Computed values

Ge2SnN4 [Cc] by PBE → shear modulus (Hill average) 70.19 GPa, Young's modulus (Hill average) 180.0 GPa, highest zone-centre vibration of the computed cell 809.9 cm⁻¹
In2PSb [No. 160], (11-20) surface plane, 8.9 Å film by revPBE+D3(BJ) → electron affinity 3.9 eV
Sc4YN5 [No. 12], (100) surface plane, 4.7 Å film by rev-vdW-DF2 → calculated band gap 0.0 eV
IrNi3Si4 [No. 6] by PBEsol → density of states within about 0.4 eV of the Fermi level 0.284 states/eV per atom
L21 SnCo2Ti, (110) surface plane, 6.4 Å film by r2SCAN (remark: doubtful) → magnetic moment 0.3 μB/atom
CuAgCs2O2 [No. 12] by PBE (remark: without LO-TO splitting) → highest zone-center phonon 603 cm-1
ZrHfS4 [No. 12], atomically thin sheet, 2 layers by r2SCAN → ionization potential 6.7 eV
Al2SeS [Pmn21], (100) surface, 3.7 Å film by LDA → ionization potential 5.8 eV
AlGa2In2P5 [No. 44], (010) surface plane, 7.9 Å film by optB88-vdW → electron affinity 4.2 eV
hcp Rh [No. 194], (0001) surface plane, 6.5 Å film by PBEsol → calculated band gap 0.0 eV [experiment: bulk Rh (Fm-3m): band gap 0 eV (a metal, no gap)]
VSiC2 [No. 160], Fe_V defect, 1 in 7 by PBEsol → lattice constant a 3.080 Å, lattice constant c 15.79 Å, mean distance from the doped site to its 4 nearest neighbours 1.939 Å, change in volume per atom -0.695 %
Al3Cu2 [No. 71] by PBEsol → density of states within about 0.2 eV of the Fermi level 0.350 states/eV per atom
GaIn3PSbAs2 [No. 6] by optB88-vdW → highest zone-centre vibration of the computed cell 294.9 cm⁻¹, energy of mixing from In3GaPAs3 and In3GaPSb3 in the Pmm2 structure 12.72 meV/atom
Ge2Sb2Te5 [No. 8], (010) surface plane, 12.0 Å film by PW91 → ionization potential 4.5 eV
SnBaS2, (010) surface slab, about 12 Å thick by PBEsol → lattice constant a 6.045 Å, lattice constant b 6.197 Å, mean distance to the nearest neighbour 2.684 Å, height between the outermost atoms 9.136 Å
Al4BAs4Sb [No. 1], Pb_Al defect (site 1 of 4), 1 in 12 by PBE (remark: doubtful: it includes the strain energy of another functional's geometry) → substitution energy 1.9 eV